Cu3Ga7Al4(NH3)4Te2Se16 [C2] by HSE06 hybrid DFT -> HSE06 band gap of the free-standing monolayer 1.11 eV
PbBi2O4 [Pcc2] by HSE06 hybrid DFT -> HSE06 band gap of the free-standing monolayer 2.74 eV